Q: What does GGA-PBEsol give for Pca2₁ Hf₀.₅Zr₀.₅O₂ with 6.25% Ca on cation sites, compensated by vacancies on 3.12% of O sites (stress-free, one SQS (Hf₁₅Zr₁₅Ca₂O₆₂), homogeneous switching, polar layers become spacers and spacers become polar) (remark: not checked against measurements)?
A: The activation barrier for ferroelectric switching is 52.7 meV per formula unit, the energy of the switched state relative to the initial state, with the dopant sites unchanged is 44.0 meV per formula unit and the spontaneous polarization Ps (half the switched charge along c) is 44.8 μC/cm2.

Task: estimate the GGA-PBEsol result for Pca2₁ ZrO₂ with 3.12% Sr on cation sites, compensated by vacancies on 1.56% of O sites ((001) film, +2% biaxial strain, Zr₃₁SrO₆₃ SQS cell, homogeneous polarization switching via Pbcm with O crossing the cation planes) (remark: not checked against measurements).
Answer: activation barrier for ferroelectric switching 138.2 meV per formula unit, energy of the switched state relative to the initial state, with the dopant sites unchanged -0.1 meV per formula unit and spontaneous polarization Ps (half the switched charge along c) 67.7 μC/cm2

Q: What does GGA-PBEsol give for wz-AlN with a cation-site In concentration of 16.7% ((0001) film, εxx = εyy = +1%, single SQS cell (Al₄₀In₈N₄₈), lowest unconstrained switching pathway found, 48 f.u. switched) (remark: not checked against measurements)?
A: The activation barrier for ferroelectric switching is 89.2 meV per formula unit.

Q: What does r²SCAN+rVV10 give for Al,Ga-codoped polar orthorhombic (Pca2_1) ZrO₂ with Al on 6.25% and Ga on 6.25% of the cation sites and compensating vacancies on 3.12% of the O sites (fully relaxed, one Zr₂₈Al₂Ga₂O₆₂ SQS, uniform shift-across (SA) switching path through Pbcm, O passing through the cation planes) (remark: not checked against measurements; the polar phase is strongly distorted; includes an atom's hop to another site)?
A: The activation barrier for ferroelectric switching is 139.3 meV per formula unit, the energy of the switched state relative to the initial state, with the dopant sites unchanged is 24.5 meV per formula unit and the spontaneous polarization Ps (half the switched charge along c) is 78.6 μC/cm2.

Q: What does r²SCAN+rVV10 give for wz-Al₀.₇₅Sc₀.₂₅N with a cation-site Ga concentration of 16.7% ((0001) film, εxx = εyy = -1%, single SQS cell (Al₂₈Sc₁₂Ga₈N₄₈), lowest unconstrained switching pathway found, 48 f.u. switched) (remark: not checked against measurements)?
A: The activation barrier for ferroelectric switching is 88.7 meV per formula unit.

Q: What does r²SCAN give for ZrO₂ (polar orthorhombic, Pca2_1) with Si on 6.25% of cation sites, dopants filling adjacent cation planes in turn, the planes perpendicular to the orthorhombic c axis of the polar phase (zero stress, Zr₃₀Si₂O₆₄ supercell, homogeneous switching via Pbcm with O atoms crossing the cation planes) (remark: not checked against measurements)?
A: The activation barrier for ferroelectric switching is 162.8 meV per formula unit, the energy of the switched state relative to the initial state, with the dopant sites unchanged is 0.0 meV per formula unit and the spontaneous polarization Ps (half the switched charge along c) is 74.6 μC/cm2.

Task: estimate the r²SCAN+rVV10 result for Pca2₁ HfO₂ with 6.25% Be on cation sites, compensated by vacancies on 3.12% of O sites (stress-free, one SQS (Hf₃₀Be₂O₆₂), homogeneous switching, polar layers become spacers and spacers become polar) (remark: not checked against measurements; another path to the same state is lower).
Answer: activation barrier for ferroelectric switching 74.7 meV per formula unit

Q: What does HSE06 on r²SCAN+rVV10 geometries give for Pca2₁ HfO₂ with 3.12% Mg on cation sites, compensated by vacancies on 1.56% of O sites (stress-free, one Hf₃₁MgO₆₃ SQS, homogeneous ferroelectric reversal along the tetragonal-mediated path) (remark: not checked against measurements)?
A: The activation barrier for ferroelectric switching is 62.1 meV per formula unit.

Q: What does r²SCAN give for O-deficient orthorhombic Pca2_1 HfO₂ with uncompensated vacancies on 3.12% of the O sites (unstressed, Hf₃₂O₆₂ simulation cell, polarization switching of 32 f.u. along the lowest unconstrained path identified) (remark: not checked against measurements; may be too low; a path that begins at a vacancy wasn't tried)?
A: The activation barrier for ferroelectric switching is 64.8 meV per formula unit.

Q: What does GGA-PBEsol give for polar orthorhombic Hf₀.₅Zr₀.₅O₂ (space group Pca2₁) ((111) film, εxx = εyy = +1%, single SQS cell (Hf₁₆Zr₁₆O₆₄), lowest unconstrained switching pathway found, 32 f.u. switched) (remark: not checked against measurements)?
A: The activation barrier for ferroelectric switching is 54.7 meV per formula unit.

Task: estimate the DFT-LDA result for magnesium- and titanium-codoped wurtzite AlN, with 8.33% and 8.33% of cation sites occupied, respectively (stress-free, one Al₄₀Mg₄Ti₄N₄₈ SQS, homogeneous ferroelectric reversal along the path through the layered-hexagonal nonpolar reference) (remark: not checked against measurements).
Answer: activation barrier for ferroelectric switching 112.3 meV per formula unit, energy of the switched state relative to the initial state, with the dopant sites unchanged 5.5 meV per formula unit and spontaneous polarization Ps (half the switched charge along c) 129.6 μC/cm2

Q: What does HSE06 on r²SCAN+rVV10 geometries give for polar orthorhombic HfO₂ (space group Pca2₁) (biaxial strain +2% in the (001) film plane, domain-wall-free polarization switching through the t-phase) (remark: not checked against measurements; the tetragonal structure is no minimum here, so the path may pass by others)?
A: The activation barrier for ferroelectric switching is 83.1 meV per formula unit.

Q: What does DFT-LDA give for Pca2₁ HfO₂ with 3.12% Cd on cation sites, compensated by vacancies on 1.56% of O sites (stress-free, one Hf₃₁CdO₆₃ SQS, homogeneous ferroelectric reversal along the tetragonal-mediated path) (remark: not checked against measurements)?
A: The activation barrier for ferroelectric switching is 61.5 meV per formula unit, the energy of the switched state relative to the initial state, with the dopant sites unchanged is 11.6 meV per formula unit and the spontaneous polarization Ps (half the switched charge along c) is 52.6 μC/cm2.

Task: estimate the r²SCAN+rVV10 result for wz-Al₀.₆₇Sc₀.₃₃N with a cation-site Ga concentration of 8.33% ((0001) film, εxx = εyy = 0%, single SQS cell (Al₂₈Sc₁₆Ga₄N₄₈), lowest unconstrained switching pathway found, 48 f.u. switched) (remark: not checked against measurements).
Answer: activation barrier for ferroelectric switching 67.6 meV per formula unit

Task: estimate the DFT-LDA result for wz-GaN with a cation-site Y concentration of 33.3% ((0001) film, εxx = εyy = +2%, single SQS cell (Ga₃₂Y₁₆N₄₈), lowest unconstrained switching pathway found, 48 f.u. switched) (remark: not checked against measurements).
Answer: activation barrier for ferroelectric switching 51.5 meV per formula unit

Task: estimate the r²SCAN+rVV10 result for polar orthorhombic (Pca21) HfO2 with Ca on 3.12% of the cation sites and compensating vacancies on 1.56% of the O sites ((111) film at -2% biaxial strain, one quasi-random Hf31CaO63 cell, lowest unconstrained path found for polarization reversal in 32 formula units) (remark: not checked against measurements).
Answer: activation barrier for ferroelectric switching 29.3 meV per formula unit